1. Co2NiZn in P4/mmm: DFT (r2SCAN) net magnetic moment μ 1.03 μ_B/atom
2. InAlZnO4 in R3m, -1% biaxial strain in the (0001) plane: DFT-PBE atomic volume 11.5 Å3/atom